{"compound": "(101)-oriented alpha-cristobalite SiO2 with a silanol number of 4.9 OH/nm2 (all single silanols)", "system": "reaction O-H* + BCl3 + H2O → O-BCl2* + HCl + H2O (first ligand exchange), 1.63 nm² cell", "method": "transition-state theory on rev-vdW-DF2//r2SCAN+rVV10", "remark": "r2SCAN+rVV10 missed its lab check on barriers; the products lie above the transition state", "lg(k/s⁻¹) from an intermediate at 100 °C": 7.6, "lg(k/s⁻¹) from an intermediate at 200 °C": 9.0, "lg(k/s⁻¹) from an intermediate at 300 °C": 9.9, "lg(k/s⁻¹) from an intermediate at 400 °C": 10.5}